First-principles data

Q: What does LAK on r2SCAN geometries give for an In atom (bonded to 5 O; to 6 O without the defect; 2.61 Å from the defect) at interstitial H (charge -1; as a hydroxyl; nearest metals Zn at 2.5 Å, In at 2.6 Å, Zn at 2.6 Å, In at 3.0 Å and Zn at 3.0 Å) in a-InGaZnO4 (low density, 4.75 g/cc) (remark: such values missed their lab check, which had only other elements; a learned potential made the glass; it may ionize in a larger cell; metals trap two of the electrons, and in HSE06 such forms are almost never as stable as charge +1)?
A: The C_Q (e²qQ/h) of ¹¹⁵In is -241 MHz.